First-principles data

Ga2Al2NAs3 (P-4m2, No. 115), +2.25% biaxial strain in the (001) plane by PET-MAD-S 1.6 (machine-learned potential) => mean atomic volume 20.0 Å³/atom